First-principles data

tetragonal Rh₅Mn₄Mg in P4/mmm, no. 123 by r²SCAN -> electric field gradient (EFG) V_zz at magnesium nuclei -0.08 ×10²¹ V/m², η of the EFG at Mg 0.00, magnitude of the Mg quadrupole coupling constant 0.407 MHz, position of the highest-frequency peak in the magnesium NQR spectrum 0.122 MHz
tetragonal VNaK₂OF₅ in I4mm, no. 107 by r2SCAN+U -> computed E_g^dir 2.33 eV
cubic silicon(IV) oxide in Ia3̄d, no. 230 by r²SCAN -> mean atoms-in-molecules (AIM) charge on Si 3.37 e, mean atoms-in-molecules (AIM) charge on O -1.68 e
monoclinic Tl₂Ta₂HP₇O₂₄ in P2₁/m, no. 11 by r²SCAN -> mean atoms-in-molecules (AIM) charge on Tl 0.88 e, mean atoms-in-molecules (AIM) charge on Ta 3.18 e, mean atoms-in-molecules (AIM) charge on H 0.70 e, mean atoms-in-molecules (AIM) charge on P 3.88 e, mean atoms-in-molecules (AIM) charge on O -1.50 e
rhombohedral Zn₁₅Ag₂Sc₂ in R3̄m, no. 166 by r²SCAN -> free-carrier plasma energy without interband screening 4.25 eV, lowest bare plasma energy over all polarisations 3.85 eV, energy of the lowest plasmon mode 12.18 eV, LSPR quality factor −ε′/ε″ (λ = 633 nm) 0.03, absorptance averaged over the solar spectrum in the opaque limit 35 %, visible light transmission (VLT) through a 10 nm film 21 %
monoclinic Hf₃O₃N₂ in Cm, no. 8 by r²SCAN -> elastic constant C44 105 GPa, elastic constant C55 89.1 GPa, elastic constant C66 39.9 GPa, elastic constant C15 4.6 GPa, elastic constant C25 -1.6 GPa, elastic constant C35 -6.6 GPa
orthorhombic Ru₆Nb₅Ta in Cmmm, no. 65 by r²SCAN -> ε″ (interband, 3 eV) 30, ε″ (interband, 5 eV) 17
tetragonal In₃I₂Cl in I4/mmm, no. 139 by r2SCAN+rVV10 -> density of states effective mass for electrons 1.1 m₀, effective DOS N_c (T = 300 K) 2.8e+19 cm⁻³, CB1–CB2 separation 0.47 eV, valence-band hole effective mass 0.32 m₀, density of states effective mass of holes 0.97 m₀, effective density of states at the valence band edge at room temperature 2.4e+19 cm⁻³
monoclinic NpNaK₂Cl₆ in P2₁/c, no. 14 by r2SCAN+rVV10 -> magnetisation μ_0M 0.16 T
orthorhombic Ba₂YC₂O₆F₃ in Pbcn, no. 60 by r²SCAN -> density of states effective mass for electrons 5.8 m₀, effective DOS N_c (T = 300 K) 3.5e+20 cm⁻³, CB1–CB2 separation 0.00 eV, valence-band hole effective mass 23 m₀, density of states effective mass of holes 27 m₀, effective density of states at the valence band edge at room temperature 3.5e+21 cm⁻³
Ag2Au4Al in Cmmm by r²SCAN -> average interband dielectric loss factor ε″ over the 800–2500 nm band 45
rhombohedral Ga₂Pd₄MgSc in R3̄m, no. 166 by r²SCAN -> magnitude of the Mg quadrupole coupling constant 0.690 MHz, position of the highest-frequency peak in the magnesium NQR spectrum 0.207 MHz, electric field gradient (EFG) V_zz at gallium nuclei 0.11 ×10²¹ V/m², η of the EFG at Ga 0.00, magnitude of the Ga quadrupole coupling constant 0.465 MHz, position of the highest-frequency peak in the gallium NQR spectrum 0.233 MHz
monoclinic Cr₃O₁₃P₃ in P2₁/m, no. 11 by r2SCAN+U -> volume per atom 12.2 A^3/atom
monoclinic GaZn₈Ag₂ in C2/m, no. 12 by r²SCAN -> ρ × λ (worst axis) 12.3 ×10⁻¹⁶ Ω m²
rhombohedral Al₆PtY₂Si₄ in R3̄m, no. 166 by r²SCAN -> wavelength at the reflectance minimum 460 nm, reflectance at the dip 44 %
rhombohedral Al₃Ca₂Ge in R3̄m, no. 166 by r²SCAN -> electric field gradient (EFG) V_zz at calcium nuclei -0.73 ×10²¹ V/m², η of the EFG at Ca 0.00, magnitude of the Ca quadrupole coupling constant 0.724 MHz, position of the highest-frequency peak in the calcium NQR spectrum 0.155 MHz, electric field gradient (EFG) V_zz at aluminum nuclei 1.99 ×10²¹ V/m², η of the EFG at Al 0.55
monoclinic Sn₃In₃Au₄ in Cm, no. 8 by r²SCAN -> ε″ (interband, 0.5 eV) 111, ε″ (interband, 0.75 eV) 59, ε″ (interband, 1 eV) 46, ε″ (interband, 1.25 eV) 54, ε″ (interband, 1.5 eV) 41, ε″ (interband, 2 eV) 24
tetragonal Al₄NbTi₅ in P4/mmm, no. 123 by r²SCAN -> magnetisation μ_0M 0.072 T, electron spin polarisation at ε_F 9 %
monoclinic NiTaP in P2₁/m, no. 11 by r²SCAN -> volume-normalized absorption cross section of a small nanosphere in water (400–700 nm) 11 μm²/μm³, volume-normalized absorption cross section of a small nanosphere in water (700–1350 nm) 5.4 μm²/μm³
monoclinic C₁₁H₁₅FN₂O₅ in C2, no. 5 by HSE06 -> computed band gap 4.32 eV
hexagonal Al₂CoTa₆ in P6̄2m, no. 189 by r²SCAN -> computed band gap 0.00 eV
tetragonal FeTaSc₂ in P4mm, no. 99 by r²SCAN -> volume per atom 19.3 A^3/atom
orthorhombic SbS₂H in Pnma, no. 62 by HSE06 -> computed E_g^dir 2.72 eV, computed energy gap including spin-orbit interaction 2.36 eV, computed min. direct gap (incl. SOC) 2.69 eV
NbFeCoIn in F-43m by r²SCAN -> enthalpy of formation -0.04 eV atom⁻¹
Lu2TiO5 in Pnma by r²SCAN -> electron effective mass m* 2.60 m₀
cubic CrAsS in P2₁3, no. 198 by r²SCAN -> enthalpy of formation -0.60 eV atom⁻¹
SiH2Cl6 in C2/c by r2SCAN+rVV10 -> energy offset between the first and second valence bands 0.00 eV
tetragonal Al₂MgTe₄ in P4̄2m, no. 111 by r2SCAN+rVV10 -> inverse volume compressibility 34.7 GPa
tetragonal Ti₃Si₂ in P4/mbm, no. 127 by r²SCAN -> ρ × λ (worst axis) 18.0 ×10⁻¹⁶ Ω m²
tetragonal Zn₃Pt₄MgY₂ in P4̄m2, no. 115 by r²SCAN -> L* (CIELAB colour) 82, a* value -4, b* 16, chroma (C*_ab) 16
cubic Pt₂AgS₄ in Fd3̄m, no. 227 by r²SCAN -> free-carrier plasma energy without interband screening 3.13 eV, energy of the lowest plasmon mode 1.20 eV, width Δ(ħω) of the transparency band above the plasmon 0.00 eV, absorptance averaged over the solar spectrum in the opaque limit 60 %, visible light transmission (VLT) through a 10 nm film 33 %, average interband dielectric loss factor ε″ over the 800–2500 nm band 6.4
orthorhombic Bi₃In₃Ca₂ in Pmmm, no. 47 by r2SCAN+rVV10 -> electronic density of states at the Fermi level N(E_F) 0.41 per eV per atom